{"compound": "WMn₂O₅", "space_group": "P1̄, No. 2", "method": "r2SCAN+U", "density [g/cm³]": 6.68, "energy above competing phases [meV/atom]": 30}